Relaxed structures from a DFT study of Ni on Al's site in YAl3N4 (Cm)

They can include metastable forms and reference structures, such as a clean host or a free molecule. Learned potentials proposed many of the starting structures, and made any amorphous part.

A periodic cell (Al26N36NiY9, charge -1, atomic moments summing to 1.8 μB), relaxed in r2SCAN with forces of up to 0.22 eV/Å left:
72
Lattice="0 -9.8123 0 9.1326 0 5.0285 -8.6343 -4.9061 5.0669" pbc="T T T"
Y -0.029 -9.787 0.036
Y -0.038 -6.564 0.022
N 0.388 -8.17 1.32
N 0.186 -1.643 1.336
N 0.181 -4.922 1.36
Al 2.091 -8.129 2.052
Al 1.893 -4.89 2.087
Al 1.897 -1.649 2.076
Al -1.3 -4.927 2.472
Al -1.288 -1.635 2.46
Al -0.422 -8.182 2.929
N 4.636 -8.179 3.329
N -1.08 -9.837 3.426
N 4.746 -4.892 3.417
N -1.196 -3.281 3.439
N 4.747 -1.648 3.414
N -1.069 -6.509 3.515
N -4.596 -9.802 3.936
N 1.292 -7.992 3.864
N -4.622 -6.544 3.925
N 1.39 -1.778 3.918
N 7.16 -6.571 3.952
N 1.34 -4.843 3.975
N -4.604 -3.269 3.993
N 7.211 -3.258 3.97
Al 6.221 -8.18 4.446
Al -5.487 -11.427 4.499
Al -5.482 -8.179 4.475
Al -5.503 -4.915 4.488
Al 6.334 -4.911 4.465
Al 0.427 -3.263 4.473
Al 6.33 -1.628 4.469
Al 0.505 -6.409 4.595
Ni 0.51 -9.974 4.718
Y -2.614 -9.805 4.976
Y -2.674 -6.565 4.993
Y 3.262 -4.86 5.04
Y 3.254 -1.669 5.042
Y -8.607 -8.193 5.072
Y 3.224 -8.193 5.068
Y -2.67 -3.271 5.071
N 5.635 -8.185 6.25
N -2.529 -11.415 6.373
N 3.248 -9.866 6.394
N -2.535 -8.185 6.365
N 3.262 -6.496 6.369
N -2.53 -4.944 6.371
N 3.373 -3.273 6.446
N -5.719 -11.382 6.498
N -5.776 -8.18 6.501
N -5.735 -4.935 6.511
N 6.041 -4.925 6.509
N 0.112 -3.272 6.544
N 6.034 -1.627 6.508
N 0.123 -6.528 6.575
N 0.092 -9.824 6.758
Al 5.005 -9.78 7.07
Al 5.004 -6.582 7.059
Al -0.863 -11.44 7.179
Al -0.862 -8.184 7.178
Al -0.856 -4.903 7.166
Al 5.087 -3.275 7.155
Al -4.005 -11.415 7.481
Al -4.012 -8.179 7.482
Al 1.864 -6.53 7.543
Al -4.013 -4.936 7.48
Al 1.885 -3.27 7.544
Al 1.85 -9.835 7.571
N 2.032 -8.171 8.516
N 1.99 -4.904 8.541
N 2.012 -11.465 8.563
N -1.453 -14.702 9.012

A periodic cell (Al26N36NiY9, charge -3), relaxed in r2SCAN with forces of up to 0.15 eV/Å left:
72
Lattice="0 -9.8123 0 9.1326 0 5.0285 -8.6343 -4.9061 5.0669" pbc="T T T"
Y -0.115 -9.769 0.114
N 0.429 -8.129 1.304
N 0.168 -4.909 1.329
N 0.194 -1.671 1.32
Al 2.11 -8.101 2.07
Al 1.876 -4.878 2.076
Al 1.904 -1.642 2.081
Al -1.36 -1.634 2.354
Al -1.298 -4.916 2.465
N -1.593 -9.683 2.878
Al -0.422 -8.228 2.913
N 4.591 -8.179 3.317
N 4.751 -4.888 3.416
N -1.22 -3.243 3.417
N 4.711 -1.658 3.403
N -1.088 -6.508 3.506
N 1.316 -7.927 3.827
N 7.129 -9.804 3.949
N -4.631 -6.524 3.91
N 1.448 -1.762 3.88
N -4.454 -9.795 4.041
N 7.155 -6.579 3.953
N 1.296 -4.809 3.96
N -4.603 -3.278 3.986
N 7.202 -3.252 3.982
Al 6.187 -8.161 4.426
Al -5.426 -11.393 4.502
Al -5.432 -8.205 4.478
Al -5.524 -4.909 4.503
Al 6.332 -4.914 4.466
Al 0.416 -3.176 4.479
Al 6.29 -1.652 4.462
Al 0.49 -6.409 4.573
Y -2.336 -9.834 4.956
Y -2.694 -6.573 4.975
Y 9.107 -6.558 5.022
Y 3.216 -4.852 4.997
Y 3.266 -11.431 5.123
Y 3.192 -8.245 5.12
Y -2.68 -3.28 5.069
Ni 0.623 -10.404 5.173
N 5.615 -8.097 6.194
N 3.224 -6.469 6.345
N -2.537 -11.442 6.377
N -2.529 -8.19 6.352
N -2.543 -4.961 6.368
N 3.338 -3.309 6.445
N 5.995 -1.72 6.418
N -5.711 -11.356 6.497
N 3.443 -9.852 6.524
N -5.77 -8.179 6.492
N -5.736 -4.93 6.496
N 6.029 -4.92 6.507
N 0.114 -6.531 6.593
N 0.103 -3.326 6.614
N 0.065 -9.784 6.927
Al 4.978 -6.553 7.032
Al 5.062 -3.287 7.132
Al -0.847 -11.459 7.168
Al 5.293 -9.724 7.158
Al -0.868 -8.165 7.202
Al -0.873 -4.924 7.186
Al -4.013 -11.401 7.47
Al 1.911 -9.847 7.545
Al -4.018 -8.186 7.461
Al -4.032 -4.944 7.475
Al 1.866 -6.519 7.559
Al 1.875 -3.285 7.567
N 2.087 -8.171 8.514
N 2.062 -11.464 8.574
N 1.947 -4.912 8.597
Y 0.547 -8.186 10.054

A periodic cell (Al26N36NiY9, atomic moments summing to 2.6 μB), relaxed in r2SCAN with forces of up to 0.27 eV/Å left:
72
Lattice="0 -9.8123 0 9.1326 0 5.0285 -8.6343 -4.9061 5.0669" pbc="T T T"
Y -0.046 -9.792 0.043
Y -0.034 -6.569 0.036
N 0.397 -8.177 1.328
N 0.188 -1.645 1.347
N 0.179 -4.92 1.365
Al 2.103 -8.163 2.039
Al 1.894 -4.9 2.089
Al 1.909 -1.637 2.053
Al -1.303 -4.925 2.475
Al -1.293 -1.663 2.454
Al -0.435 -8.162 2.915
N 4.641 -8.171 3.328
N -1.047 -9.845 3.445
N 4.76 -4.889 3.413
N 4.74 -1.647 3.43
N -1.067 -6.513 3.526
N -1.197 -3.282 3.457
N -4.597 -9.802 3.943
N 1.262 -8.096 3.919
N -4.633 -6.542 3.924
N 1.339 -1.709 3.928
N 1.359 -4.86 3.983
N -4.626 -3.269 3.986
Al 6.231 -8.177 4.447
Al -5.5 -11.426 4.488
Al -5.494 -8.177 4.472
Al -5.513 -4.915 4.48
Al 6.343 -4.907 4.465
Al 0.41 -3.291 4.496
Al 6.335 -1.628 4.473
Al 0.491 -6.423 4.628
Ni 0.468 -9.968 4.654
Y -2.642 -9.793 4.986
Y -2.696 -6.548 4.993
Y 3.289 -4.873 5.041
Y 3.24 -1.666 5.041
Y -2.707 -13.082 5.072
Y -8.598 -8.19 5.074
Y 3.25 -8.193 5.078
N 5.675 -8.182 6.272
N -2.527 -11.406 6.364
N 3.278 -9.876 6.392
N -2.536 -8.174 6.361
N 3.269 -6.5 6.366
N -2.529 -4.935 6.372
N 3.373 -3.266 6.431
N -5.727 -11.393 6.508
N -5.782 -8.177 6.514
N -5.729 -4.945 6.509
N 6.041 -4.92 6.514
N 0.117 -3.264 6.529
N 6.058 -1.626 6.523
N 0.122 -6.523 6.576
N 0.104 -9.814 6.67
Al 5.023 -9.785 7.073
Al 5.013 -6.579 7.066
Al -0.863 -11.454 7.177
Al -0.859 -8.16 7.171
Al -0.857 -4.898 7.166
Al 5.084 -3.267 7.154
Al -4.002 -11.407 7.481
Al -4.009 -8.176 7.488
Al 1.87 -6.524 7.54
Al -4.002 -4.936 7.49
Al 1.892 -3.267 7.54
Al 1.866 -9.827 7.553
N 1.992 -11.451 8.548
N 2.024 -8.175 8.501
N 1.976 -4.9 8.54
N -1.457 -14.697 9.007
N -1.456 -11.469 9.017
N -1.408 -8.166 9.032

A periodic cell (Al26N36NiY9, net moment 3 μB), relaxed in HSE06:
72
Lattice="0 -9.8123 0 9.1326 0 5.0285 -8.6343 -4.9061 5.0669" pbc="T T T"
N 0.155 -8.168 1.319
N 0.148 -4.907 1.334
N 0.154 -1.644 1.319
Al 1.862 -8.171 2.062
Al 1.855 -4.905 2.079
Al 1.861 -1.64 2.063
Al -1.32 -8.155 2.431
Al -1.332 -4.908 2.445
Al -1.321 -1.66 2.431
N -1.217 -9.814 3.388
N 4.703 -8.179 3.435
N -1.216 -6.539 3.44
N 4.71 -4.909 3.428
N -1.215 -3.276 3.44
N 4.703 -1.638 3.434
N 1.298 -8.137 3.924
N 1.3 -1.671 3.924
N -4.6 -9.811 3.978
N -4.624 -6.537 3.965
N 1.292 -4.904 3.953
N -4.624 -3.272 3.966
Al -5.504 -11.444 4.482
Ni 0.397 -9.81 4.452
Al -5.504 -8.179 4.482
Al 6.32 -8.177 4.458
Al 0.396 -6.529 4.468
Al -5.516 -4.905 4.475
Al 6.321 -4.905 4.455
Al 0.397 -3.28 4.468
Al 6.32 -1.634 4.457
Y 3.202 -11.441 5.04
Y 3.2 -8.186 5.039
Y 3.219 -4.907 5.037
Y -2.663 -9.813 5.051
Y -2.703 -6.542 5.054
Y -2.703 -3.274 5.054
N -2.561 -11.448 6.393
N 3.367 -9.813 6.388
N -2.562 -8.18 6.394
N 3.362 -6.547 6.373
N -2.564 -4.908 6.395
N 3.361 -3.269 6.373
N -5.808 -11.444 6.519
N -5.808 -8.179 6.518
N 6.034 -8.175 6.5
N 0.107 -6.541 6.514
N -5.813 -4.906 6.518
N 6.028 -4.905 6.496
N 0.107 -3.271 6.513
N 6.033 -1.637 6.499
N 0.106 -9.812 6.599
Al -0.859 -11.449 7.149
Al 5.073 -9.812 7.129
Al -0.859 -8.176 7.149
Al 5.065 -6.542 7.122
Al -0.858 -4.906 7.141
Al 5.065 -3.27 7.122
Al -4.041 -11.449 7.508
Al 1.888 -9.815 7.505
Al -4.041 -8.181 7.508
Al 1.891 -6.546 7.496
Al -4.04 -4.908 7.511
Al 1.89 -3.272 7.495
N 2.019 -11.453 8.488
N 2.019 -8.178 8.488
N 2.003 -4.909 8.48
N -1.427 -11.451 9.017
N -1.426 -8.171 9.017
N -1.424 -4.905 9.011
Y 0.511 -11.442 10.078
Y 0.512 -8.183 10.079
Y 0.507 -4.906 10.086

A periodic cell (Al26N36NiY9, charge -1, net moment 2 μB), relaxed in HSE06:
72
Lattice="0 -9.8123 0 9.1326 0 5.0285 -8.6343 -4.9061 5.0669" pbc="T T T"
Y -0.03 -9.796 0.046
Y -0.034 -6.581 0.037
N 0.392 -8.182 1.333
N 0.186 -1.66 1.316
N 0.182 -4.932 1.352
Al 2.098 -8.16 2.052
Al 1.898 -4.906 2.081
Al 1.899 -1.666 2.068
Al -1.292 -4.938 2.474
Al -1.28 -1.637 2.454
Al -0.435 -8.214 2.933
N 4.63 -8.175 3.324
N -1.109 -9.856 3.428
N 4.748 -4.888 3.423
N -1.193 -3.289 3.438
N 4.746 -1.641 3.418
N -1.067 -6.531 3.518
N -4.595 -9.8 3.939
N 1.279 -8.072 3.909
N -4.617 -6.539 3.928
N 1.406 -1.78 3.896
N 7.168 -6.565 3.968
N 1.352 -4.876 3.971
N -4.602 -3.267 3.991
N 7.209 -3.248 3.98
Al 6.217 -8.176 4.442
Al -5.489 -11.425 4.491
Al -5.487 -8.175 4.476
Al -5.505 -4.91 4.483
Al 6.336 -4.904 4.47
Al 0.438 -3.277 4.453
Al 6.329 -1.621 4.474
Al 0.499 -6.435 4.612
Ni 0.518 -9.963 4.704
Y -2.625 -9.791 4.979
Y -2.674 -6.541 4.994
Y 3.262 -4.86 5.039
Y 3.254 -1.663 5.032
Y -2.67 -13.069 5.065
Y -8.609 -8.205 5.063
Y 3.243 -8.19 5.078
N 5.62 -8.177 6.244
N -2.525 -11.406 6.367
N 3.246 -9.866 6.389
N -2.539 -8.163 6.359
N 3.253 -6.487 6.361
N -2.528 -4.922 6.364
N 3.372 -3.265 6.432
N -5.719 -11.397 6.505
N -5.771 -8.191 6.497
N -5.731 -4.948 6.503
N 6.037 -4.925 6.513
N 0.118 -3.253 6.536
N 6.031 -1.626 6.502
N 0.118 -6.517 6.582
N 0.082 -9.792 6.777
Al 5.006 -9.783 7.069
Al 4.997 -6.575 7.06
Al -0.864 -11.428 7.194
Al -0.869 -8.168 7.186
Al -0.854 -4.886 7.164
Al 5.087 -3.266 7.151
Al -3.999 -11.409 7.48
Al -4.008 -8.175 7.483
Al 1.866 -6.519 7.546
Al -4.006 -4.935 7.477
Al 1.892 -3.261 7.539
Al 1.85 -9.821 7.57
N 2.032 -8.159 8.518
N 1.982 -4.893 8.545
N 2.001 -11.456 8.566
N -1.448 -14.69 9.013

A periodic cell (Al26N36NiY9, charge -2, net moment 1 μB), relaxed in HSE06 with forces of up to 0.11 eV/Å left:
72
Lattice="0 -9.8123 0 9.1326 0 5.0285 -8.6343 -4.9061 5.0669" pbc="T T T"
Y -0.037 -9.795 0.048
Y -0.037 -6.587 0.032
N 0.406 -8.184 1.322
N 0.183 -4.933 1.341
N 0.188 -1.669 1.297
Al 2.117 -8.11 2.043
Al 1.896 -4.892 2.079
Al 1.897 -1.657 2.065
Al -1.274 -1.632 2.448
Al -1.289 -4.947 2.47
Al -0.344 -8.245 2.976
N 4.619 -8.178 3.329
N -1.141 -9.845 3.372
N 4.741 -4.885 3.422
N -1.208 -3.296 3.422
N 4.73 -1.639 3.425
N -1.061 -6.537 3.514
N 1.372 -7.898 3.819
N -4.57 -9.793 3.944
N -4.606 -6.534 3.923
N 1.413 -1.807 3.861
N 7.155 -6.574 3.973
N 1.342 -4.826 3.965
N -4.592 -3.264 3.985
N 7.197 -3.246 3.983
Al 6.203 -8.177 4.445
Al 0.428 -3.24 4.444
Al -5.47 -11.413 4.49
Al -5.469 -8.174 4.478
Al -5.496 -4.908 4.487
Al 6.329 -4.909 4.468
Al 6.315 -1.624 4.483
Al 0.521 -6.398 4.575
Ni 0.298 -10.237 4.893
Y -2.584 -9.804 4.978
Y -2.659 -6.552 4.987
Y 3.247 -4.85 5.029
Y 3.207 -1.64 5.03
Y -2.662 -13.071 5.065
Y 3.198 -8.204 5.075
N 5.617 -8.173 6.238
N -2.538 -11.421 6.379
N 3.268 -9.864 6.417
N -2.535 -8.166 6.363
N 3.25 -6.483 6.354
N -2.529 -4.931 6.362
N 3.367 -3.259 6.424
N -5.7 -11.368 6.477
N -5.763 -8.184 6.487
N -5.723 -4.934 6.492
N 6.033 -4.926 6.505
N 6.029 -1.632 6.492
N 0.125 -6.518 6.581
N 0.119 -3.274 6.564
N 0.08 -9.805 6.871
Al 4.994 -6.578 7.048
Al 5.024 -9.776 7.074
Al 5.086 -3.26 7.14
Al -0.867 -11.439 7.187
Al -0.865 -8.172 7.189
Al -0.855 -4.896 7.169
Al -4.006 -11.408 7.482
Al -4.011 -8.17 7.482
Al 1.87 -6.518 7.546
Al -4.012 -4.935 7.476
Al 1.896 -3.264 7.546
Al 1.863 -9.824 7.581
N 2.05 -8.153 8.525
N 2.018 -11.461 8.577
N 1.99 -4.895 8.552
N -1.46 -14.695 9.016
Y 0.52 -8.209 10.076

A periodic cell (Al26N36NiY9, charge -3), relaxed in HSE06:
72
Lattice="0 -9.8123 0 9.1326 0 5.0285 -8.6343 -4.9061 5.0669" pbc="T T T"
Y -0.007 -9.81 0.061
N 0.145 -8.11 1.315
N 0.112 -4.908 1.302
N 0.144 -1.702 1.311
Al 1.863 -8.15 2.1
Al 1.823 -4.905 2.055
Al 1.86 -1.659 2.098
Al -1.43 -8.115 2.304
Al -1.43 -1.702 2.304
Al -1.361 -4.909 2.437
N -1.799 -9.814 2.876
N 4.682 -8.175 3.389
N -1.274 -6.553 3.428
N 4.694 -4.908 3.438
N -1.274 -3.265 3.425
N 4.682 -1.643 3.387
N 1.417 -7.913 3.9
N -4.607 -6.526 3.947
N 1.187 -4.901 3.915
N -4.607 -3.285 3.945
N 1.409 -1.882 3.899
Ni 1.221 -9.804 4.029
N 7.194 -9.812 3.981
N 7.152 -6.564 3.992
N 7.152 -3.247 3.992
N -4.465 -9.81 4.116
Al 0.377 -6.536 4.437
Al 0.376 -3.268 4.435
Al 6.267 -1.647 4.45
Al -5.433 -11.418 4.511
Al -5.435 -8.205 4.512
Al 6.268 -8.165 4.451
Al -5.523 -4.906 4.462
Al 6.29 -4.906 4.482
Y -2.34 -9.816 4.985
Y 3.112 -4.91 4.973
Y -2.718 -13.076 5.069
Y 3.242 -11.382 5.092
Y 3.245 -8.244 5.097
Y -2.717 -6.55 5.072
N -2.544 -11.422 6.385
N -2.544 -8.208 6.384
N 5.942 -8.048 6.377
N 3.307 -6.494 6.364
N -5.805 -4.907 6.418
N -2.574 -4.906 6.408
N 3.304 -3.32 6.36
N 5.943 -1.767 6.375
N -5.796 -11.426 6.5
N -5.797 -8.197 6.501
N 6.006 -4.907 6.495
N 3.502 -9.817 6.552
N 0.079 -6.54 6.573
N 0.08 -3.27 6.571
N 0.084 -9.813 7.07
Al 5.014 -6.51 7.088
Al 5.013 -3.303 7.085
Al -0.872 -11.428 7.232
Al 5.31 -9.814 7.24
Al -0.872 -8.198 7.231
Al -0.877 -4.905 7.181
Al -4.05 -11.428 7.483
Al -4.049 -8.203 7.482
Al 1.882 -6.539 7.515
Al -4.108 -4.908 7.491
Al 1.881 -3.278 7.515
Al 1.932 -9.816 7.56
N 2.104 -11.482 8.53
N 2.102 -8.149 8.53
N 1.968 -4.908 8.516
Y 0.511 -11.429 10.013
Y 0.511 -8.199 10.015

A periodic cell (Al26N36NiY9, charge +5), relaxed in HSE06 with forces of up to 0.17 eV/Å left:
72
Lattice="0 -9.8123 0 9.1326 0 5.0285 -8.6343 -4.9061 5.0669" pbc="T T T"
Y 0.034 -3.184 0.02
Y -0.021 -9.837 0.062
N 0.195 -8.109 1.246
N 0.156 -4.842 1.303
N 0.389 -1.612 1.585
Al 2.191 -1.602 1.643
Al 1.951 -8.126 1.879
Al 1.864 -4.894 2.042
Al -1.328 -8.076 2.335
Al -1.354 -4.899 2.385
Al -1.261 -1.691 2.476
N -1.254 -9.757 3.285
N 4.702 -8.173 3.425
N -1.189 -6.51 3.4
N 4.731 -4.93 3.406
N -1.191 -3.291 3.514
N 4.57 -1.663 3.482
N 1.293 -8.074 3.713
N -4.725 -9.827 3.824
Ni 0.46 -9.577 3.949
N -4.596 -6.529 3.932
N -4.659 -3.29 3.86
N 7.176 -6.604 3.966
N 1.339 -4.93 3.964
N 7.194 -3.243 3.986
N 7.179 -0.048 3.983
Al 0.386 -6.536 4.436
Al -5.506 -4.907 4.358
Al -5.495 -11.542 4.517
Al 6.288 -8.212 4.509
Al -5.453 -8.119 4.48
Al 6.319 -4.922 4.45
Al 6.238 -1.646 4.525
Al 0.155 -3.732 4.676
Y 2.884 -11.451 4.942
Y -2.763 -9.83 4.957
Y 3.182 -8.204 4.993
Y -2.684 -6.548 5.018
Y 3.291 -4.923 5.048
Y -2.824 -3.339 5.019
N 0.27 -10.251 5.565
N 3.5 -9.912 6.226
N -2.598 -11.47 6.313
N 3.344 -3.176 6.278
N -2.562 -8.225 6.351
N 3.359 -6.598 6.356
N -2.504 -4.94 6.407
N -5.677 -4.839 6.4
N -5.769 -11.412 6.464
N -5.704 -8.204 6.453
N 6.053 -8.17 6.474
N 0.12 -6.593 6.493
N 6.009 -4.903 6.456
N 6.159 -1.671 6.521
N -0.148 -9.951 6.583
N 0.107 -3.354 6.555
Al 5.218 -9.848 6.982
Al 5.07 -6.552 7.091
Al 5.068 -3.243 7.051
Al -0.851 -4.993 7.217
Al -1.12 -11.866 7.268
Al -1.036 -7.905 7.264
Al -4.047 -11.444 7.495
Al -4.015 -8.216 7.524
Al 1.909 -6.584 7.493
Al -3.973 -4.909 7.541
Al 1.957 -3.299 7.525
Al 2.679 -9.839 7.852
N 2.077 -11.476 8.466
N 2.055 -8.206 8.512
N 1.956 -4.946 8.487
Y 0.524 -11.367 9.998

A periodic cell (Al26N36NiY9, charge +5), relaxed in HSE06 with forces of up to 0.25 eV/Å left:
72
Lattice="0 -9.8123 0 9.1326 0 5.0285 -8.6343 -4.9061 5.0669" pbc="T T T"
Y -0.063 -9.843 0.126
Y 0.064 -6.582 0.062
Y 0.051 -3.171 0.068
N 0.144 -4.864 1.3
N 0.258 -8.245 1.571
Al 2.216 -1.585 1.704
N 0.379 -1.524 1.739
Al 2.159 -8.078 1.989
Al 1.869 -4.874 2.054
Al -1.528 -8.067 2.381
Al -1.385 -4.898 2.405
Al -1.396 -1.717 2.494
N -1.585 -9.779 3.125
Ni 0.395 -9.56 3.153
N 4.668 -8.143 3.42
N -1.224 -6.515 3.401
N 4.762 -4.9 3.425
N -1.225 -3.309 3.527
N 4.543 -1.648 3.489
N 1.392 -8.081 3.758
N -4.725 -9.819 3.88
N -4.607 -6.515 3.942
N 1.314 -4.924 3.941
N -4.657 -3.286 3.882
N 7.17 -9.842 4.011
N 7.234 -3.221 3.996
Al 0.395 -6.568 4.392
Al -5.512 -4.897 4.386
Al -5.479 -11.526 4.524
Al 6.275 -8.168 4.467
Al -5.451 -8.11 4.493
Al 6.358 -4.907 4.463
Al 6.213 -1.648 4.531
Al 0.167 -3.693 4.68
Y 2.886 -11.434 5.017
N 0.485 -10.584 5.023
Y -2.723 -9.811 5.014
Y -2.697 -6.511 5.037
Y 3.266 -4.92 5.029
Y 3.196 -8.222 5.075
Y -2.82 -3.322 5.073
N -0.023 -10.233 6.008
N 3.544 -9.93 6.302
N 3.3 -3.218 6.314
N -2.537 -11.457 6.36
N -2.565 -8.176 6.38
N 5.979 -8.099 6.401
N 3.31 -6.556 6.38
N -2.5 -4.931 6.44
N -5.641 -4.832 6.428
N -5.731 -11.368 6.464
N -5.73 -8.187 6.467
N 0.119 -6.571 6.506
N 6.002 -4.898 6.462
N 6.105 -1.739 6.468
N 0.121 -3.378 6.576
Al 5.298 -9.853 7.052
Al 5.026 -6.512 7.087
Al 5.031 -3.261 7.051
Al -0.976 -11.757 7.239
Al -0.844 -4.96 7.232
Al -1.04 -7.85 7.271
Al -3.988 -11.404 7.522
Al -4.015 -8.192 7.541
Al 1.872 -6.567 7.518
Al -3.955 -4.904 7.569
Al 1.923 -3.308 7.556
Al 2.668 -9.844 7.893
N 2.035 -11.48 8.541
N 2.042 -8.197 8.542
N 1.916 -4.941 8.573
N -1.368 -11.487 9.041

A periodic cell (Al26N36NiY9, charge +1, net moment 2 μB), relaxed in HSE06 with forces of up to 0.16 eV/Å left:
72
Lattice="0 -9.8123 0 9.1326 0 5.0285 -8.6343 -4.9061 5.0669" pbc="T T T"
N 0.158 -8.167 1.315
N 0.141 -4.908 1.34
N 0.155 -1.645 1.312
Al 1.865 -8.18 2.045
Al 1.861 -1.632 2.045
Al 1.846 -4.905 2.088
Al -1.312 -8.105 2.406
Al -1.344 -4.91 2.441
Al -1.313 -1.712 2.406
N -1.111 -9.816 3.364
N 4.699 -8.173 3.438
N 4.713 -4.909 3.431
N 4.698 -1.644 3.439
N -1.223 -6.535 3.452
N -1.223 -3.284 3.451
N 1.243 -8.171 3.933
N 1.244 -1.636 3.932
N -4.566 -9.81 3.987
N -4.632 -6.536 3.966
N 1.29 -4.904 3.967
N -4.632 -3.273 3.967
Al -5.494 -11.441 4.482
Ni 0.419 -9.808 4.48
Al -5.496 -8.181 4.483
Al 6.322 -8.176 4.455
Al 0.374 -6.513 4.493
Al -5.523 -4.905 4.469
Al 6.324 -4.905 4.454
Al 0.375 -3.295 4.492
Al 6.32 -1.634 4.454
Y 3.184 -11.442 5.031
Y -2.606 -9.815 5.037
Y 3.187 -8.184 5.031
Y 3.229 -4.906 5.044
Y -2.722 -13.084 5.061
Y -2.722 -6.542 5.062
N -2.566 -11.427 6.388
N 3.377 -9.814 6.372
N -2.569 -8.201 6.388
N 3.363 -6.557 6.368
N -2.569 -4.907 6.398
N 3.362 -3.257 6.369
N -5.816 -11.447 6.529
N -5.817 -8.176 6.529
N 6.048 -8.18 6.52
N 0.102 -6.541 6.515
N -5.815 -4.906 6.524
N 6.022 -4.905 6.497
N 0.103 -3.271 6.514
N 6.049 -1.632 6.52
N 0.111 -9.811 6.567
Al -0.862 -11.462 7.149
Al 5.071 -9.812 7.125
Al -0.864 -8.162 7.149
Al 5.061 -6.54 7.128
Al -0.864 -4.906 7.143
Al 5.061 -3.27 7.128
Al -4.046 -11.441 7.51
Al 1.908 -9.815 7.503
Al -4.048 -8.19 7.512
Al 1.895 -6.549 7.497
Al -4.039 -4.908 7.52
Al 1.895 -3.269 7.497
N 2.029 -11.444 8.483
N 2.028 -8.187 8.482
N 1.998 -4.909 8.475
N -1.419 -11.45 9.012
N -1.42 -8.171 9.013
N -1.431 -4.905 9.01
Y 0.521 -11.436 10.071
Y 0.521 -8.192 10.072
Y 0.498 -4.904 10.077

A periodic cell (Al26N36NiY9, charge +2, net moment 1 μB), relaxed in HSE06 with forces of up to 0.52 eV/Å left:
72
Lattice="0 -9.8123 0 9.1326 0 5.0285 -8.6343 -4.9061 5.0669" pbc="T T T"
N 0.092 -4.934 1.31
N 0.123 -1.731 1.256
N 0.086 -8.191 1.371
Al 1.858 -1.669 1.917
Al 1.838 -8.154 2.1
Al 1.812 -4.904 2.07
Al -1.444 -7.79 2.192
Al -1.302 -1.955 2.343
Al -1.4 -4.924 2.412
N 4.71 -8.138 3.371
N 4.71 -4.917 3.431
N -1.249 -6.518 3.465
N -1.291 -3.399 3.485
N 4.612 -1.65 3.475
N 0.972 -1.742 3.788
N -0.088 -10.715 3.941
N -4.44 -9.793 3.999
N 7.165 -9.808 3.961
N 1.356 -8.019 3.953
N -4.636 -6.495 3.989
N 1.274 -4.887 3.953
N -4.648 -3.266 3.962
N 7.146 -3.228 3.966
Al 6.316 -8.153 4.384
Al -5.44 -11.403 4.491
Al -5.434 -8.183 4.493
Al 0.392 -6.496 4.488
Al -5.547 -4.88 4.479
Al 6.308 -4.905 4.465
Al 6.258 -1.621 4.475
Al 0.278 -3.425 4.55
Y -2.345 -9.827 4.901
Ni 0.475 -9.361 4.918
Y 2.969 -11.385 4.964
Y 3.283 -8.13 5.04
Y 3.219 -4.866 5.025
Y 9.086 -0.022 5.028
Y -2.774 -13.083 5.107
Y -2.732 -6.545 5.082
N -2.557 -11.336 6.338
N 3.396 -9.829 6.339
N -2.584 -8.273 6.332
N 3.349 -3.167 6.314
N 3.334 -6.487 6.379
N -2.592 -4.918 6.426
N -5.844 -11.433 6.496
N -5.819 -8.189 6.521
N 5.991 -8.137 6.506
N 0.072 -6.525 6.536
N -5.869 -4.903 6.533
N 5.987 -4.888 6.491
N 0.083 -3.25 6.528
N 6.101 -11.423 6.599
N 0.113 -9.756 6.789
Al 5.064 -9.821 7.135
Al 5.024 -3.24 7.134
Al -0.868 -11.409 7.171
Al -0.927 -8.143 7.187
Al 4.994 -6.47 7.16
Al -0.886 -4.903 7.167
Al -4.057 -11.39 7.458
Al 1.954 -9.782 7.526
Al -4.045 -8.218 7.498
Al 1.88 -6.521 7.506
Al -4.076 -4.912 7.53
Al 1.92 -3.24 7.5
N 2.103 -11.411 8.475
N 2.11 -8.16 8.486
N 1.968 -4.868 8.494
N -1.393 -11.445 9.038
Y 0.602 -11.464 10.031
Y 0.512 -8.254 9.968

A periodic cell (Al26N36NiY9, charge +5), relaxed in DD-RSH-CAM with forces of up to 0.40 eV/Å left:
72
Lattice="0 -9.8123 0 9.1326 0 5.0285 -8.6343 -4.9061 5.0669" pbc="T T T"
Y -0.035 -0.071 0.088
N 0.149 -4.915 1.268
N 0.191 -8.268 1.495
N 0.36 -1.651 1.607
Al 2.176 -1.619 1.646
Al 2.097 -8.116 2.003
Al 1.864 -4.897 2.017
Al -1.567 -8.076 2.308
Al -1.37 -4.928 2.365
Al -1.355 -1.747 2.458
N -1.583 -9.818 3.132
Ni 0.26 -9.324 3.155
N 4.735 -8.162 3.383
N -1.213 -6.552 3.361
N 4.748 -4.927 3.404
N -1.216 -3.35 3.5
N 4.56 -1.65 3.487
N 1.529 -8.094 3.806
N -4.725 -9.835 3.87
N -4.574 -6.521 3.949
N 1.312 -4.953 3.904
N -4.666 -3.299 3.852
N 7.187 -3.243 4.01
N 7.175 -0.049 4.004
Al 0.461 -6.631 4.25
Al -5.505 -4.909 4.379
Al -5.487 -11.55 4.518
Al 6.281 -8.216 4.486
Al -5.436 -8.109 4.484
Al 6.331 -4.932 4.453
Al 6.206 -1.666 4.542
Al 0.129 -3.798 4.664
Y 2.882 -11.411 4.977
Y -2.759 -9.808 4.991
Y -2.652 -6.503 5.024
Y 3.246 -4.922 5.003
Y -2.829 -3.318 5.013
Y -8.571 -11.535 5.081
Y 3.318 -8.197 5.079
Y -8.591 -8.146 5.072
N 0.556 -10.089 5.762
N -2.542 -11.455 6.322
N 3.544 -9.955 6.291
N 3.3 -3.199 6.263
N -5.742 -11.412 6.447
N -2.568 -8.171 6.367
N 5.928 -8.129 6.397
N 3.314 -6.521 6.386
N -5.663 -4.864 6.412
N -2.481 -4.897 6.414
N -5.713 -8.209 6.46
N 6.001 -4.915 6.453
N 0.12 -3.361 6.542
N 6.106 -1.751 6.472
N 0.065 -9.53 6.554
N 0.1 -6.564 6.588
Al 5.287 -9.894 7.049
Al 5.025 -3.27 7.022
Al 5.013 -6.498 7.094
Al -0.839 -4.998 7.234
Al -1.146 -11.981 7.294
Al -1.088 -7.817 7.314
Al -4.014 -11.428 7.492
Al -4.019 -8.202 7.532
Al 1.873 -6.562 7.508
Al -3.959 -4.913 7.537
Al 1.966 -3.3 7.544
Al 2.715 -9.851 7.897
N 2.06 -11.479 8.517
N 2.083 -8.199 8.52
N 1.944 -4.928 8.544
N -1.395 -11.53 9.046
